Computed values

| crystal | symmetry | system | functional | remark | formation energy [eV per atom] | measured |
|---|---|---|---|---|---|---|
| monoclinic HgZn₇Se₄S₄ | Pm | - | SevenNet-l3i5 (machine-learned potential) | - | -0.67 | - |
| monoclinic PdNiGeSi | P2₁/m | - | PET-OMat-S (machine-learned potential) | - | -0.42 | - |
| triclinic Al₂In₄P₂As₃Sb | P1 | - | r²SCAN+D4 | - | -0.41 | - |
| Si3As3N | P63/m | - | PBE+D3 | doubtful: it includes the strain energy of another functional's geometry | -0.02 | - |
| trigonal HgSnSe₃ | P3m1 | 2D sheet, 1L | PBE+D3(BJ) | - | -0.10 | - |
| γ-MoC | P6̄m2 | - | rSCAN | doubtful: it includes the strain energy of another functional's geometry | -0.23 | formation enthalpy = -8.4 kJ/mol, or -0.0435 eV/atom (simple hexagonal, 298 K) |
| rhombohedral In₂GaAl₂As₅ | R3m | - | DFT (LDA) | doubtful: it includes the strain energy of another functional's geometry | -0.30 | - |
| orthorhombic ordered Cd₀.₅Zn₀.₅O | Pmmm | - | DFT-PBEsol | - | -1.19 | - |